LiAgGa$_2$S$_4$ in I$\bar{4}$
functional: DFT-r2SCAN
lowest optical phonon at the zone centre (negative if imaginary): 62.27 cm⁻¹
mean electronic relative permittivity: 5.347
long-wavelength refractive index (mean over directions): 2.312
birefringence (extraordinary less ordinary index): -0.003